Computed values

* Ge(110) covered with hydrogen except at the reacting site, band of the Ge-H stretch of GeH bonded to three Ge (2 modes per cell) at the reacting site after the step SiH2Cl2(g) → SiHCl2* + H* (at two bonded surface atoms (bare Ge and bare Ge)), 1.4 nm² cell: rev-vdW-DF2 (remark: not checked against measurements; the product may have lower forms) IR intensity per cell with the field normal to the surface 18 km/mol
* SiCl adsorbed on Mo(110) precovered with 14.3 Si per nm², 1.12 nm² cell: r²SCAN+rVV10//rev-vdW-DF2 (remark: the same calculation in rev-vdW-DF2 missed its lab check on clean surfaces) reaction energy to form it from the gases SiH4, HCl and H2 -1.29 eV
* Ni3Ga (space group Pm-3m), antiphase boundary on (111), with a shift of 1/2[1-10], after sliding sideways from the ideal structure: LDA on r²SCAN geometries (remark: the same calculation in r2SCAN missed its lab check) planar fault energy 72.8 mJ/m²
* Pca2₁ ZrO2 with 6.25% Y on cation sites, compensated by vacancies on 1.56% of O sites, clamped to the polar phase's (001) plane at 0% biaxial strain, in its own lowest orientation, one quasi-random Zr30Y2O63 cell: r²SCAN+rVV10 ECN of Y 6.4, mean bond distance of Y to its bonded neighbours 2.261 Å, ECN of Zr 6.6, mean bond distance of Zr to its bonded neighbours 2.144 Å, ECN of O 3.4, mean bond distance of O to its bonded neighbours 2.148 Å
* RhIn3 (space group P42/mnm), r2SCAN structure: LAK specific Sharvin conductance, (001) plane 0.213 ×10¹⁵ S/m², specific Sharvin conductance, (100) plane 0.173 ×10¹⁵ S/m², specific Sharvin conductance, (110) plane 0.162 ×10¹⁵ S/m², specific Sharvin conductance, (101) plane 0.187 ×10¹⁵ S/m², specific Sharvin conductance, (111) plane 0.181 ×10¹⁵ S/m²
* the reaction Ir(EtCp)* + O* → Ir(cyclo[C(CHCH3)CHCHCHCH])* + OH* on Ir(111): RPBE//rev-vdW-DF2 (remark: this method puts whole depositions too far uphill) ΔE_rxn (species adsorbed separately) 0.81 eV
* lone copper adatom on otherwise adsorbate-free β-Mo2N(001): rev-vdW-DF2 nearest Mo neighbor distance at the minimum-energy binding site 2.64 Å, height h at the preferred adsorption site, above the top atom of the clean surface 1.30 Å, QTAIM (Bader) charge at the minimum-energy site -0.29 e, absolute Hirshfeld spin moment of the adatom at its most stable site 0.00 μ_B
* gas-phase ion-pair formation e⁻ + CNMe → CH2NC⁺ + H⁻ + e⁻, parent molecule: methyl isocyanide: B2GP-PLYP-D3(BJ)//ωB97X-D3(BJ) (remark: not checked against measurements) 0 K thermochemical limit for the reaction 12.87 eV